{"formula": "BeCO3", "sg": "P63/m", "xc": "r2SCAN+rVV10", "V/N [A^3/atom]": 11.1}
{"formula": "Hf8W8C16H", "sg": "P-6m2", "case": "no spin", "xc": "r2SCAN meta-GGA", "formation energy [eV per atom]": -0.54}
{"formula": "Mg4TeS3", "sg": "Pmn21", "xc": "r2SCAN meta-GGA", "calculated band gap Eg [eV]": 3.46}
{"formula": "Ga3NiYCa", "sg": "Cm", "xc": "r2SCAN meta-GGA", "bulk modulus [GPa]": 74}
{"formula": "LaLi3N2", "sg": "P-3m1", "xc": "r2SCAN meta-GGA", "magnetic moment per atom [μ_B/atom]": 0.00}
{"formula": "Zr2HfSe2", "sg": "I4/mmm", "xc": "r2SCAN+rVV10", "V/N [A^3/atom]": 21.5}
{"formula": "CaBaLi3PN4", "sg": "P21", "xc": "PBE0", "formation energy [eV per atom]": -0.86}
{"formula": "NaLiMgSiTe4", "sg": "I-4", "xc": "HSE06 hybrid DFT", "calculated band gap Eg [eV]": 2.27}